Simulation summary

S at the Σ9 (221)[1-10] symmetric tilt grain boundary in fcc Rh, one solute atom per 0.87 nm² by RPBE (remark: only its sign in r2SCAN was checked against measurements) => free-surface minus interface segregation energy per solute atom (Rice-Wang, negative = embrittling), with the most stable site on either fracture surface -1.88 eV
interstitial N in a stack of monoclinic HfO2(001) between TaC(001) electrodes, 2.0 Å from the electrode's outer plane at interface 1, 7.5×10¹³ per cm² by PBEsol (remark: one site in one model; the defect moves or rebonds away from this site) => number of electrons transferred from the defect to the electrode (Bader) -1.16, Bader charge on N -1.54 e
MoCl₂ adsorbed on tetragonal MoSi₂(110) with mixed Mo/Si termination by r2SCAN+rVV10//rev-vdW-DF2 (remark: the same calculation in rev-vdW-DF2 missed its lab check) => reaction energy of formation from solid molybdenum, gaseous HCl and gaseous H₂ -2.61 eV
polar Pca2₁ phase of HfO₂ with 6.25 cat.% La and 6.25 cat.% Nb, zero external stress, one special quasi-random Hf₂₈La₂Nb₂O₆₄ cell, domain-wall-free switching with interchange of the spacer and polar layers by LDA (remark: the same calculation in r2SCAN+rVV10 missed its lab check; another path to the same state is lower; real films switch at far lower fields) => intrinsic coercive field for forward switching, from the steepest slope of the energy path 15.3 MV/cm, intrinsic coercive field from max. dE/dP along the path, backward switching 16.8 MV/cm